{"compound": "CdCoO2", "space_group": "P4/mmm", "method": "DFT-LDA", "net magnetic moment [μB/atom]": 0.75}
{"compound": "MnRh3O8", "space_group": "R-3m", "method": "DFT-LDA", "net magnetic moment [μB/atom]": 0.17}